First-principles data

Within r2SCAN+SOC, holes in Sr3CaS4 (Cmmm) is found to have a thermopower at 300 K for a doping level of 1e+18 cm⁻³ of 539 μV/K, a thermopower at 300 K for a doping level of 1e+19 cm⁻³ of 343 μV/K, a thermopower at 300 K for a doping level of 1e+20 cm⁻³ of 168 μV/K and a thermopower at 300 K for a doping level of 1e+21 cm⁻³ of 67 μV/K. Within HSE06+SOC, holes in orthorhombic Ag2SO4 (Fddd) is found to have a thermopower at 900 K for a doping level of 1e+18 cm⁻³ of 803 μV/K, a thermopower at 900 K for a doping level of 1e+19 cm⁻³ of 605 μV/K, a thermopower at 900 K for a doping level of 1e+20 cm⁻³ of 406 μV/K and a thermopower at 900 K for a doping level of 1e+21 cm⁻³ of 210 μV/K.